Calculated properties

SrCa3Pd4P4 (space group Pmm2); WC (remark: doubtful: it includes the strain energy of another functional's geometry); energy of mixing from CaPdP and SrPdP in the Pmc21 structure 8.202 meV/atom